Calculated properties

Within HISS, a near-interface Si vacancy in SiO₂/Si₀.₇₅Ge₀.₂₅(001) with the Si₀.₇₅Ge₀.₂₅ strained to match Si (d_int = 8.9 Å in Si₀.₇₅Ge₀.₂₅ (interface #2), 1NN shell: 1 Ge, 3 Si) (remark: one site in one model; a nearby site is lower; a lower state of another sort isn't counted; not converged with the cell's size; the same calculation in HSE06 missed its lab check) is found to have a Hubbard U of the defect level, U_eff, with q = 0 as the middle charge state of 0.51 eV and a Hubbard U of the defect level, U_eff, with q = -1 as the middle charge state of 0.23 eV.

Within rev-vdW-DF2, Al(CH₂CHCH₂)(C₂H₅)₂* dissociation into Al(C₂H₅)₂* and CH₂CHCH₂* on the Al/Ir-terminated IrAl(110) surface (remark: this method puts whole depositions too far uphill) is found to have a surface reaction energy ΔE, each adsorbate in its own cell of -0.44 eV.

The reaction Cl* + GeH4 → H* + GeH3Cl on Si(100)-(2×1), with one Cl on each dimer atom (1.18 nm² cell) was studied in r2SCAN+rVV10 (remark: not checked against measurements), where its final-state energy with products adsorbed, relative to reactants at infinite separation equals 0.27 eV and its net reaction energy with reactants and products at infinite separation equals 0.25 eV.

Within HSE06 on r2SCAN geometries, an O atom (bonded to 1 In, 1 Ga and 1 Zn; 3.57 Å from the defect) at an O vacancy (charge +2; the missing O was bonded to 2 In and 2 Zn; nearest metals Zn at 2.5 Å, Zn at 2.5 Å, In at 2.5 Å, In at 3.0 Å and Zn at 3.1 Å) in amorphous In-Ga-Zn-O (In:Ga:Zn = 2:1:3) (remark: such values missed their lab check; a learned potential made the glass) is found to have a C_Q(¹⁷O) of 4.99 MHz.

Within DFT-PBEsol, BAs (F-43m) (in shear on (111) along [-1-12], other stresses relaxed) is found to have a true shear stress at a shear strain of 1.4% of 1.64 GPa, a true shear stress at a shear strain of 3.5% of 4.19 GPa, a true shear stress at a shear strain of 7% of 8.65 GPa, a true shear stress at a shear strain of 10.5% of 13.3 GPa, a true shear stress at a shear strain of 14% of 17.8 GPa and a true shear stress at a shear strain of 17.5% of 22.1 GPa.

Within RPBE on r2SCAN geometries, Sn replacing Ti at the I_2 fault, (0001) plane, in Ti (P6₃/mmc) (remark: not checked against measurements) is found to have a segregation energy at the site closest to the fault plane (negative = bound) of -0.377 eV.

HCOOH adsorbed on hydroxylated hexagonal La2O3(0001), with 10.0 OH per nm² (coverage 0.83 per nm², intact) was studied in r2SCAN+rVV10 (remark: one of several forms of this termination; the surface is metastable, as it has a lower form; at best metastable, as a reacted form is lower in r2SCAN+rVV10; a bond of the surface opens), where its deformation energy of the substrate equals 1.38 eV, its E(adsorbate in adsorbed geometry) − E(relaxed free adsorbate) equals 1.85 eV, its ΔE_int of the deformed adsorbate and slab equals -3.91 eV, its non-local van der Waals contribution to the adsorption energy equals -0.26 eV, its zero-point energy change upon adsorption (ΔZPE) equals 0.06 eV and its highest normal-mode wavenumber of the adsorbate in the harmonic approximation equals 3181 cm^-1.

Within r2SCAN ΔSCF, an O atom (neighbours Ga at 1.90 Å (which has 5 O), Ga at 1.93 Å (5 O), Zn at 1.95 Å (4 O), In at 2.28 Å (6 O)) in amorphous In-Ga-Zn-O (In:Ga:Zn = 4:2:3) (defect-free, melt-quenched sample 1) (remark: not checked against measurements; a learned potential made the glass) is found to have an O 1s XPS binding energy shift vs. the mean over O atoms in the defect-free film of 0.37 eV.

HfO2 (P21/c) (baddeleyite structure, axes a < b < c, β = 100°, in shear on (011) along [100], other stresses relaxed) was studied in RPBE (remark: the same calculation in r2SCAN missed its lab check; the functionals may not fail in the same way), where its theoretical shear strength at the first true-stress peak equals 6.40 GPa.

gaseous PH2Cl (name: chlorophosphine) was studied in binary-encounter-Bethe (BEB) theory on Hartree-Fock orbitals with an ωB97M-V threshold (remark: not checked against measurements), where its total cross section for ionization by electron impact at 100 eV equals 6.99 Å², its total cross section for ionization by electron impact at 200 eV equals 5.28 Å², its total cross section for ionization by electron impact at 500 eV equals 2.97 Å² and its total cross section for ionization by electron impact at 1000 eV equals 1.77 Å².

The band of the O-H stretch of OH bonded to Si (2 modes per cell) at the reacting site before the step Hf-O-H* + HfCl4 → Hf-O-HfCl3* + HCl (earlier: HfCl4 binds at O-H and loses Cl as HCl, then H2O replaces the grafted group's Cl with OH, releasing HCl (three times)) on α-cristobalite SiO₂(101) surface with 4.9 single silanol groups per nm² (1.6 nm² per periodic cell) was studied in rev-vdW-DF2, where its avg. bond length (stretching bonds) equals 0.975 angstrom.

CoCp(CO)2 adsorbed on bare Ir(111) (coverage 0.98 per nm², reacted: split into CoC5H5 (on Ir) and 2 × CO (on Ir), 2 Co-C bonds opened) was studied in rev-vdW-DF2 (remark: the same calculation in r2SCAN+rVV10 missed its lab check; other products may be lower), where its reactive chemisorption energy, gas-phase reference (negative = exothermic) equals -3.90 eV.

An In atom (with a share of the trapped electrons; neighbours O at 2.10, 2.31 and 2.43 Å; nearest metal Zn at 2.64 Å; 2.85 Å from the defect) at interstitial H (charge -1; as a hydroxyl; nearest metals Ga at 2.3 Å, Ga at 2.5 Å, Zn at 2.8 Å, In at 2.9 Å and In at 3.0 Å) in amorphous form of InGaZnO₄ was studied in DFT-r2SCAN (remark: not checked against measurements; a learned potential made the glass; it may ionize in a larger cell; metals trap two of the electrons, and in HSE06 such forms are almost never as stable as charge +1; includes a lasting rearrangement of the glass; without the cell's charged background, about 0.2 eV higher per unit of positive charge; with the core hole its sign may differ), where its initial-state In 1s core-level shift (CLS) from the mean In binding energy in the defect-free film equals 0.16 eV and its ΔE_B(In 1s, initial state) with respect to the same site in the defect-free cell equals -0.25 eV.

Within scalar-relativistic ωB97M-V, an isolated pair of neutral Be and Rh atoms (lowest electronic state found, relative to the separate atoms) (remark: not checked against measurements) is found to have an interaction energy at a separation of 0.125 Å of 8312.3 eV, an interaction energy at a separation of 0.15 Å of 6016.1 eV, an interaction energy at a separation of 0.2 Å of 3539.2 eV, an interaction energy at a separation of 0.25 Å of 2290.2 eV, an interaction energy at a separation of 0.3 Å of 1530.8 eV and an interaction energy at a separation of 0.35 Å of 1044.7 eV.

Within LAK on r2SCAN geometries, an O atom (bonded to 3 In and 1 Ga; 3.21 Å from the defect) at interstitial H (charge -1; as a hydroxyl; nearest metals Ga at 2.5 Å, In at 2.7 Å, Ga at 2.8 Å, In at 3.1 Å and Ga at 3.3 Å) in amorphous indium gallium oxide with an atomic In:Ga ratio of 1:1 (remark: such values missed their lab check; a learned potential made the glass; it may ionize in a larger cell; metals trap two of the electrons, and in HSE06 such forms are almost never as stable as charge +1; includes a lasting rearrangement of the glass; the sign means little, as η is near 1) is found to have a C_Q(¹⁷O) of 1.88 MHz.

dissociative ionization of gaseous HfCl(NH₂)₃ into Hf(NH₂)₃ + Cl⁺ + 2 e⁻ by electron impact was studied in PBE0-D3(BJ)//ωB97X-D3(BJ) (remark: not checked against measurements), where its thermochemical reaction threshold ΔE(0 K) equals 18.40 eV.